DFT results

According to DFT-r2SCAN, Cr2FeIrN [Pmm2] has a shear modulus of 109 GPa, a Young's modulus of 274 GPa, a Poisson ratio of 0.26, a density of 10.4 g/cm³, a hydrostatic bulk modulus of 189 GPa and a universal anisotropy index of 0.13.
According to DFT-r2SCAN, the Ca-Y-Al compound CaYAl6 [Pmm2] has a shear modulus of 38.8 GPa, a Young's modulus of 97.1 GPa, a Poisson ratio of 0.25, a density of 2.98 g/cm³, a hydrostatic bulk modulus of 64.3 GPa and a universal anisotropy index of 0.57.
According to r2SCAN+rVV10, C20H22CdN8O6 [P-1] has a shear modulus of 6.1 GPa, a Young's modulus of 15.9 GPa, a Poisson ratio of 0.32, a density of 1.78 g/cm³, a hydrostatic bulk modulus of 12.8 GPa and a universal anisotropy index of 4.8.
According to DFT-r2SCAN, Tb2O2S (terbium oxysulfide) [P-3m1] has a shear modulus of 70.8 GPa, a Young's modulus of 180 GPa, a Poisson ratio of 0.27, a density of 7.61 g/cm³, a hydrostatic bulk modulus of 129 GPa and a universal anisotropy index of 0.11. When it is measured, the density is 7.56 g/cm³ (X-ray).
According to DFT-r2SCAN, the Ba-Ca-Zn compound Ba4CaZn5 [P4/mmm] has a shear modulus of 15.7 GPa, a Young's modulus of 38.8 GPa, a Poisson ratio of 0.24, a density of 4.78 g/cm³, a hydrostatic bulk modulus of 24.4 GPa and a universal anisotropy index of 0.18.
At the DFT-r2SCAN level, the magnesium gallium vanadium nitride Mg2GaVN4 [Pmn21] shows a shear modulus of 69.9 GPa, a Young's modulus of 182 GPa, a Poisson ratio of 0.30, a density of 3.95 g/cm³, a hydrostatic bulk modulus of 155 GPa and a universal anisotropy index of 0.15.
According to DFT-r2SCAN, the Mg-Pd-Au compound Mg5PdAu6 [Immm] has a shear modulus of 24.6 GPa, a Young's modulus of 68.3 GPa, a Poisson ratio of 0.39, a density of 11.4 g/cm³, a hydrostatic bulk modulus of 103 GPa and a universal anisotropy index of 11.
According to DFT-r2SCAN, the Ag-Zn-Al compound AgZnAl2 [R-3m] has a shear modulus of 36.3 GPa, a Young's modulus of 96.5 GPa, a Poisson ratio of 0.33, a density of 5.91 g/cm³, a hydrostatic bulk modulus of 93.4 GPa and a universal anisotropy index of 1.1.